Simulation summary

Al<sub>3</sub>Cu<sub>2</sub>Ca<sub>2</sub> in #12 was studied in r2SCAN, where its average atomic basin volume of calcium from Bader analysis equals 15.0 Å³, its average atomic basin volume of copper from Bader analysis equals 25.7 Å³ and its average atomic basin volume of aluminum from Bader analysis equals 18.6 Å³.